Calculated properties

According to HISS, CaLaPd6Au4 (space group Immm) has a calculated E$_{g}$ of 0.00 eV.
At the HSE06 level, Ru$_{2}$PtGa$_{4}$ (space group I4/mmm, tetragonal) shows a calculated E$_{g}$ of 0.00 eV.
In experiments on InSn (phase not stated), the band gap is 0 eV (a metal, no gap). At the TM level, InSn (space group C2/m, monoclinic) shows a calculated E$_{g}$ of 0.00 eV.
According to r2SCAN, RuPt$_{5}$Al$_{6}$ (space group C2/m, monoclinic) has a calculated E$_{g}$ of 0.00 eV.
According to evGW@r²SCAN, InAl$_{3}$P$_{3}$Sb (space group P3m1, trigonal) has a calculated E$_{g}$ of 1.50 eV.
At the LDA level, Ta5NbC4 (space group P4/m) (at 6 GPa) shows a calculated E$_{g}$ of 0.00 eV.
At the r²SCAN0 level, CsMg$_{2}$Cl$_{5}$ (space group C2, monoclinic) shows a calculated E$_{g}$ of 7.33 eV.
At the BEEF-vdW level, 1T-ZrTe2 (space group P-3m1) (+3% uniaxial strain along [11-20], other dimensions held) shows a calculated E$_{g}$ of 0.00 eV.